{"compound": "4H-SiC", "space_group": "P63mc, #186", "system": "molybdenum interstitial (Mo_i), 4H polytype, charge +3, spin 3/2, about C3v symmetry, nucleus: C with 4 Si at 1.88 to 2.06 Å and 1 Mo at 2.11 Å, 2.11 Å from the atom with the most spin, mean of 3 alike", "method": "PBEsol on HSE06 geometries", "remark": "the ground state is unsure", "isotropic ¹³C hyperfine coupling constant [MHz]": 0.81, "¹³C anisotropic hyperfine parameter b (A∥ = a + 2b) [MHz]": -3.03, "net spin within the atom's Voronoi cell [electrons]": 0.222}